Computed values

At the hybrid DFT (HSE06) level, interstitial H at the Σ3 (111)[1-10] symmetric tilt grain boundary in diamond-cubic Si (q = -1, 1 solute atom per 1.16 nm²) (remark: not checked against measurements; no finite-size charge correction) shows an E_seg at the most stable segregation site, relative to an interstitial site in bulk Si (negative if bound) of -0.19 eV.
According to LAK on r²SCAN geometries, an O atom (bonded to 1 In and 3 Zn; 3.68 Å from the defect) at interstitial H (charge +1; as a hydroxyl; nearest metals Zn at 2.2 Å, In at 2.5 Å, In at 2.7 Å, Zn at 2.8 Å and Zn at 2.9 Å) in indium zinc oxide (amorphous, 1 In per 2 Zn) (remark: such values missed their lab check; a learned potential made the glass) has a C_Q (e²qQ/h) of ¹⁷O of -2.86 MHz.
At the HSE06 on r²SCAN geometries level, the recoil ejection of SiCl from the surface of Cl-terminated Si₀.₅Ge₀.₅(100)-(2×1) (one Cl per dimer atom) (kick 25° from the outward normal at a random open azimuth to the group SiCl as a whole, which has 3 Si-Ge bonds to the surface and whose Si lies 2.03 Å below the highest atom, 1.22 nm² cell at 0 K) (remark: not checked against measurements) shows a neutral SiCl removal energy at frozen geometry of 5.65 eV.
According to RPBE on rescaled r²SCAN geometries, one C atom captured by the Si monovacancy in Ti₅Si₃ in P6₃/mcm, hexagonal (C coordinated by 6 Ti, vacancy formation energy included, referenced to diamond and elemental Si) (remark: not checked against measurements) has an E_sol (no ZPE) of 1.70 eV.
At the HSE06 on r²SCAN geometries level, an O atom (bonded to 1 In and 3 Zn; 3.46 Å from the defect) at interstitial H (charge -1; as a hydroxyl; nearest metals Zn at 2.4 Å, In at 2.5 Å, Zn at 2.6 Å, Zn at 3.0 Å and In at 3.0 Å) in amorphous 2:1:2 indium-gallium-zinc oxide (remark: such values missed their lab check; a learned potential made the glass; it may ionize in a larger cell; metals trap two of the electrons, and in HSE06 such forms are almost never as stable as charge +1; includes a lasting rearrangement of the glass) shows a C_Q (e²qQ/h) of ¹⁷O of -1.82 MHz.
According to r²SCAN-D4/SMD//B3LYP-D4, the aqueous cleavage of the Sb-O bond of Sb(OH)2-OSb(OH)2 (a cluster model of the native oxide of a III-V compound of Sb) by H3PO4 (3 further explicit waters, etchant at 1 mol/L, associative path) (remark: this method missed its lab check) has a free energy of the pre-reaction complex with respect to the isolated reactants at 25 °C of -8.9 kJ/mol.
According to DFT (r2SCAN), an O atom (bonded to 4 In; 3.87 Å from the defect) at interstitial H (charge -1; as H on metal; nearest metals In at 1.7 Å, In at 2.0 Å, In at 3.1 Å, In at 3.5 Å and Ga at 3.7 Å) in amorphous 10:1:1 indium-gallium-zinc oxide (remark: such values missed their lab check; a learned potential made the glass; usually not the lowest form at this charge) has a C_Q (e²qQ/h) of ¹⁷O of 3.66 MHz and an EFG tensor asymmetry of 0.15.
According to r²SCAN+rVV10//rev-vdW-DF2, the elementary step SiHCl₃* → SiCl₃* + H* on the Co/Si-terminated CoSi(100) surface precovered by 0.6 iPr-dad nm⁻² (1.56 nm² cell, iPr-dad: 1,4-diisopropyl-1,4-diazabutadiene) (remark: the same calculation in rev-vdW-DF2 missed its lab check on clean surfaces' barriers; the energy of spin polarization is rev-vdW-DF2's; the slab's lower magnetic state isn't used) has an activation energy from the adsorbed reactant of 0.31 eV and an apparent activation barrier, referenced to the gas-phase reactant of -1.72 eV.
At the r²SCAN molecular dynamics level, one impact of a neutral 5 eV F atom on bare Cu(111) (incident along the normal, on a line that passes 0.71 Å from Cu at the top and 1.90 Å from Cu at the top, slab at 0 K, depths below the host's highest atom, negative above it) (remark: the total energy wasn't well conserved; one trajectory, not a mean) shows an E_kin of the slab at 1.1 fs of 0.00 eV, an E_kin of the slab at 8.3 fs of 0.01 eV, an E_kin of the slab at 15.1 fs of 0.01 eV, an E_kin of the slab at 21 fs of 0.90 eV, an E_kin of the slab at 25.5 fs of 3.23 eV and an E_kin of the slab at 35 fs of 3.46 eV.
At the PBEsol on HSE06 geometries level, Sr on Hf's site next to interstitial Cu in monoclinic HfO2 in P21/c (charge +2, spin 1/2, about C1 symmetry, nucleus: Hf with 7 O at 2.03 to 2.26 Å, 3.12 Å from the atom with the most spin) shows a Voronoi atomic spin population ρ of -0.003 electrons.
According to hybrid DFT (HSE06), Ptᵢ in rhombohedral AlF₃ (remark: the guest may have taken a host atom's site; this charge state isn't settled) has a Pt–F nearest-neighbour bond length for charge +4 of 1.89 angstrom and a Pt–F nearest-neighbour bond length for charge +3 of 1.93 angstrom.
At the r²SCAN ΔSCF level, an added F atom (bonded to 5 Ti at 2.12 to 2.54 Å; 2.4 Å into the electrode from the electrode's outer plane) at interstitial F (2.4 Å into the electrode from the electrode's outer plane) in a stack of monoclinic ZrO₂(010) sandwiched between TiN(001) electrodes with an excess of 5.5 O atoms/nm² (remark: atoms' shifts narrowly missed their lab check; one small model of the interface; includes a wider rearrangement of the stack; atoms move off their sites) shows a Fermi-level-referenced F 1s binding energy (calibrated with one measured line) of 685.96 eV.
At the DFT (r2SCAN) level, an O atom (bonded to 2 In and 2 Ga; 3.05 Å from the defect) at an O vacancy holding one H (charge +1; as H on metal; the missing O was bonded to 1 In and 2 Ga; nearest metals Ga at 1.7 Å, In at 2.1 Å, Ga at 2.3 Å, Ga at 3.2 Å and Ga at 3.4 Å) in indium gallium oxide (amorphous, 1 In per 5 Ga) (remark: such values missed their lab check; a learned potential made the glass) shows a C_Q (e²qQ/h) of ¹⁷O of 2.06 MHz and an EFG tensor asymmetry of 0.60.
According to r²SCAN with HSE06 band edges, vanadium substituting for Al in ordered Ga₀.₂₅Al₀.₇₅P in P-43m, cubic (chemically ordered alloy, growth conditions giving the lowest formation energy, Δμ(V) = -1.02 eV, Δμ(Al) = -0.67 eV with respect to elemental V and Al) (remark: not checked against measurements) has a charge-state +2 formation energy (E_F at the VB maximum) of 1.25 eV, a charge-state +1 formation energy (E_F at the VB maximum) of 1.18 eV, a charge-state 0 formation energy (E_F at the VB maximum) of 1.54 eV, a charge-state -1 formation energy (E_F at the VB maximum) of 3.66 eV, a charge-state -2 formation energy (E_F at the VB maximum) of 6.55 eV and a formation energy (E_F = E_g/2) of 1.54 eV.
According to r²SCAN with semicore states, an O atom (bonded to 3 In at 2.09 to 2.14 Å) in indium zinc oxide (amorphous, 5 In per 1 Zn) (quenched sample no. 5, free of defects) (remark: such values missed their lab check; a learned potential made the glass) has a C_Q (e²qQ/h) of ¹⁷O of 4.67 MHz.
At the r²SCAN+rVV10 level, the band of the rock of CH3 bonded to N (mixed with the rock of CH3 bonded to C; rock of CH2 bonded to C and N; the lower in wavenumber of 2 such; 4 modes per cell) at the reacting site before the step (O)2Hf(NEtMe)2* + H2O → (O)2Hf(NEtMe)(OH)* + HNEtMe (earlier: Hf(NEtMe)4 binds at O-H and loses NEtMe as HNEtMe, then the grafted group loses NEtMe as HNEtMe to another O-H) on amorphous SiO2 with 4.1 OH per nm² (1.5 nm² cell) (remark: one small patch, and a learned potential made the glass) shows a portion of the band attributable to the stated motion of 47 %.